{"formula": "a 3-atom Sn cluster on graphene", "case": "unreacted with the surface", "xc": "r2SCAN+rVV10", "remark": "this method missed its lab check; the heaped form may be barely stable, or a saddle", "energy of the heaped or upright form less the flat-lying form [eV]": 0.09}
{"formula": "aniline adsorbed on β-Si3N4(0001) with 6.0 OH and 6.0 NH per nm²", "case": "not dissociated, surface concentration 0.67E14 cm-2", "xc": "r2SCAN+rVV10", "remark": "the surface is metastable, as it has a lower form", "net Bader charge on the adsorbate [e]": 0.04, "vacuum level shift on adsorption [eV]": -0.16}